compound & space group & method & result & observed \\
\hline
CeSrCs$_{2}$Cl$_{6}$ & R$\bar{3}$m & r2SCAN & E$_{f}$ -2.44 eV atom⁻¹ & - \\
ZnNiTi & P6$_{3}$/mmc & r2SCAN & crystallographic density D$_{x}$ 7.23 g/cm³; energy relative to competing phases 69 meV per atom; cohesion energy 3.92 eV atom⁻¹; Fermi-level density of states 0.61 per eV per atom & - \\
CrF$_{3}$ & Fd$\bar{3}$m & PBEsol & bandwidth W of the frontier d manifold 1.05 eV; dominant hopping parameter t for the frontier d bands 0.171 eV; spread in frontier d-orbital energies ε$_{d}$ 0.07 eV & - \\
Th$_{2}$AsON & Pmmn & r2SCAN & theoretical E$_{gap}$ 1.04 eV & - \\
HgRaSe$_{2}$ & Pmc2$_{1}$ & HSE06 & theoretical min. direct gap 1.57 eV & - \\
Ca4Mn4ScO11 & P1 & r2SCAN+U & largest atomic magnetic moment 4.21 μ_B; μ$_{0M}$ 0.00 T; magnetic energy difference ΔE = E$_{other}$ − E$_{FM}$ (lowest-energy other order) -4 meV per magnetic atom & - \\
NaClO$_{4}$ & P$\bar{4}$3m & r2SCAN & crystallographic density D$_{x}$ 2.49 g/cm³; cohesion energy 2.88 eV atom⁻¹ & NaClO4 (Cmcm): cohesive energy = 2.818 eV per atom; NaClO4 (orthorhombic, Cmcm): density = 2.5357 g/cm³ \\
SbSCl$_{7}$ & Fmm2 & r2SCAN+D4 & volume 30.4 Å³ per atom & - \\